DFT results

baddeleyite (zirconia), Nb–Si defect pair (Nb_Zr–Si_Zr), charge -1, spin 1, about C1 symmetry by DD-PBE0 on HSE06 geometries => net spin on all the Nb atoms 1.48 electrons, net spin on all the O atoms 0.39 electrons, net spin on all the Si atoms 0.01 electrons, net spin on all the Zr atoms 0.12 electrons
rutile SnO2 [P42/mnm], Nb on Sn's site next to Zn on Sn's site, charge 0, spin 1/2, about Cs symmetry by PBEsol on HSE06 geometries => net spin on all the Nb atoms 0.00 electrons, net spin on all the O atoms 1.03 electrons, net spin on all the Sn atoms -0.03 electrons, net spin on all the Zn atoms 0.00 electrons